Computed values

amorphous Si3N4 with 4.3×10¹⁴ cm⁻² NH2 and 4.3×10¹⁴ cm⁻² NH, reaction HfI4 → HfI3* + I*, simulation cell cross-section 1.16 nm² | r2SCAN+rVV10 (remark: its edge-sharing tetrahedra may be unusually reactive; one patch of a glass that a learned potential made; the slab has a lower form) | final-state (FS) bond length of the new I–Si bond: 2.46 Å
α-cristobalite SiO2(101) with 4.9 F per nm², ligand transfer F* + HI → I* + HF, which hands I to a top Si atom (originally bonded to 3 O and 1 F), 1.63 nm² cell | r2SCAN+rVV10 | d_I-Si (new bond, product): 2.40 Å